HSE06 on r2SCAN geometries gives P63mc ZnO containing 2.6×10²¹ cm⁻³ of Hf_Zn substitutional defects (6.25% of Zn sites) (periodic array of neutral dopants, at the undoped r2SCAN lattice, site symmetry 3m, no spin-orbit coupling) (remark: not checked against measurements; another form is close in energy, and other methods may prefer it; the Fermi level is uncertain) a Fermi level above the conduction band edge of 2.415 eV.